{"compound": "Bi₂Se", "space_group": "P3̄m1", "method": "DFT-PBE", "remark": "doubtful", "DOS near EF (about ±0.4 eV) [states/eV per atom]": 0.470}
{"compound": "CTi₂O₆", "space_group": "C2", "method": "DFT (LDA)", "remark": "doubtful", "directional harmonic mean hole mass ⟨1/mh*⟩⁻¹ [m₀]": 3.284}
{"compound": "InGaPAs", "space_group": "R3m", "system": "-0.75% biaxial strain in the (0001) plane", "method": "DFT (LDA)", "ΔE vs. the undeformed cell [meV per atom]": 1.254, "mean in-plane normal stress in the tension-positive convention [GPa]": -1.107}
{"compound": "Ba₃SrO₄", "space_group": "Pm3̄m", "system": "+0.75% shear strain between [110] and [001]", "method": "DFT (r2SCAN)", "calculated bandgap [eV]": 2.51}